Crystal & Symmetry & System & Method & E$_{form}$ [eV per atom] \\
\hline
tetragonal C1 Ca2 & P4$_{2}$/mnm & - & r2SCAN & 0.23 \\
hexagonal As1 Co1 Pd1 & P$\bar{6}$2m & - & r2SCAN & -0.19 \\
monoclinic Mo1 O6 Zr2 & P2$_{1}$/c & - & r2SCAN & -3.09 \\
trigonal As2 Sb1 Y3 & P$\bar{3}$m1 & - & r2SCAN & -1.66 \\
SrBeO2 & P3121 & - & r2SCAN & -2.94 \\
rhombohedral Ge2 Sb1 & R$\bar{3}$m & - & r2SCAN & 0.06 \\
triclinic K2 Nb3 O11 Ta1 & P1 & - & r2SCAN & -2.85 \\
CoWO3(SeO4) & P-1 & - & r2SCAN+U+rVV10 & -1.36 \\
hexagonal In1 N1 Ti2 & P6$_{3}$/mmc & - & HSE06 & -1.15 \\
tetragonal Ga1 O4 Ru1 & P$\bar{4}$2$_{1}$m & - & r2SCAN & -1.47 \\
tetragonal Al2 Fe1 Rh1 & P4/mmm & - & revTPSS & -0.67 \\
YRuVO6 & Pc & - & r2SCAN+rVV10 & -2.57 \\
monoclinic C9 Ga9 Mn12 Nb4 Zr2 & C2/m & - & PBEsol & -0.37 \\
orthorhombic Ge2 O6 Pb1 & P2$_{1}$2$_{1}$2 & - & r2SCAN & -1.51 \\
trigonal Au1 Mn1 Nb1 S4 & P3m1 & - & r2SCAN+rVV10 & -0.89 \\
orthorhombic Al1 La1 & Cmcm & - & r2SCAN & -0.41 \\
Sr3Y2Si3 & P4/mbm & - & r2SCAN & -0.54 \\
rhombohedral Fe2 Ge4 Ru6 Ta1 Ti3 & R$\bar{3}$m & - & r2SCAN & -0.55 \\
monoclinic C3 Ta5 & Cm & - & r2SCAN & -0.70 \\
tetragonal Fe1 O2 Rb1 & P4$_{2}$/ncm & - & r2SCAN+U & -1.69 \\
ZrSnS3 & Pnma & no spin & r2SCAN+rVV10 & -1.27 \\
orthorhombic Fe2 O6 Os1 & Pbcn & - & r2SCAN+U & -1.47 \\
monoclinic Cl20 H20 K1 N5 Ta6 & Cm & - & r2SCAN & -1.05 \\
tetragonal Ge1 O5 Ti2 & P4/nmm & - & r2SCAN+U & -2.64 \\
orthorhombic O8 P2 V3 & Cmce & - & r2SCAN+U & -2.44 \\
triclinic Al2 Mg2 O5 & P$\bar{1}$ & - & r2SCAN & -3.14 \\
cubic Ca1 Ni3 Se4 & Pm$\bar{3}$n & - & r2SCAN & -0.62 \\
SrSc2O2 & P21 & - & r2SCAN & -2.52 \\
PtIrBr7 & Pnma & - & r2SCAN+rVV10 & -0.35 \\
Sc2SbTe3 & P4mm & - & r2SCAN+rVV10 & -0.97 \\
cubic Ca1 O2 V1 & Fd$\bar{3}$m & - & r2SCAN & -2.71 \\
monoclinic Ga1 Ge1 Li1 N4 Si1 & Pc & - & r2SCANh & -0.86 \\